Te (space group Pm3̄m) by PW91 → density of states within about 0.2 eV of the Fermi level 0.560 states/eV per atom, mean Fermi velocity 15.84 10⁵ m/s
aluminum gallium oxide (AlGa₃O₆) (space group Cm) by DFT (PBEsol) → volume 10.5 Å³ per atom
TiWAl₆ intermetallic (space group P4/mmm) by DFT (PBEsol) (remark: without LO-TO splitting) → highest zone-center phonon frequency 374 cm⁻¹
Ru (space group Fm-3m) by DFT (PBE) → density of states within about 0.2 eV of the Fermi level 1.122 states/eV per atom, mean Fermi velocity 6.639 10⁵ m/s